Hf-Zr-Bi compound HfZrBi in I4mm by optB88-vdW => electronic density of states near the Fermi level (within about 0.4 eV) 0.750 states/eV per atom